Simulation summary

elementary step CHCHCCH* + * → CHCHC* + CH* on Rh(211) / harmonic transition-state theory on r2SCAN+rVV10//rev-vdW-DF2 (remark: the same calculation in rev-vdW-DF2 missed its lab check on barriers; the slab's lower magnetic state isn't used) / log₁₀ of the forward rate constant kf (s⁻¹) at 200 °C: 5.9 / log₁₀ of the forward rate constant kf (s⁻¹) at 300 °C: 7.1 / log₁₀ of the forward rate constant kf (s⁻¹) at 400 °C: 7.9 / log10 of the reverse rate coefficient in s⁻¹ per surface site at 300 °C, for unit coverages of the reacting species: 0.8
CH3CH2C(O)CHCHCHCH(a) → CH3CH2C(O)CHCHCHC(a) + H(a) on the Ru(0001) facet / harmonic transition-state theory on optB88-vdW//rev-vdW-DF2 (remark: the same calculation in rev-vdW-DF2 missed its lab check on barriers) / log₁₀ of the forward rate constant kf (s⁻¹) at 200 °C: 9.8 / log₁₀ of the forward rate constant kf (s⁻¹) at 300 °C: 10.3 / log₁₀ of the forward rate constant kf (s⁻¹) at 400 °C: 10.7 / log10 of the reverse rate coefficient in s⁻¹ per surface site at 300 °C, for unit coverages of the reacting species: 7.3
CHOH(a) → COH(a) + H(a) on the Mo(110) facet / harmonic transition-state theory on r2SCAN+rVV10//rev-vdW-DF2 (remark: the same calculation in rev-vdW-DF2 missed its lab check on barriers) / log₁₀ of the forward rate constant kf (s⁻¹) at 200 °C: 12.7 / log₁₀ of the forward rate constant kf (s⁻¹) at 300 °C: 12.9 / log₁₀ of the forward rate constant kf (s⁻¹) at 400 °C: 13.0 / log10 of the reverse rate coefficient in s⁻¹ per surface site at 300 °C, for unit coverages of the reacting species: 4.2